Cmcm YGe3(010) on F-43m GaAs(110) by r2SCAN+rVV10 => shortest nearest-neighbor distance across the interface 2.81 Å, interfacial dipole energy -2.11 eV
LaMg2(111)/MgV2O6(201) by r2SCAN+rVV10 => shortest nearest-neighbor distance across the interface 1.97 Å, interfacial dipole energy -2.86 eV
Pt(110)/CdTe(110) by r2SCAN+rVV10 => shortest nearest-neighbor distance across the interface 2.59 Å, interfacial dipole energy 0.941 eV
Ag2F(01-11)/FeSi2(110) by r2SCAN+rVV10 => shortest nearest-neighbor distance across the interface 1.64 Å, interfacial dipole energy -0.401 eV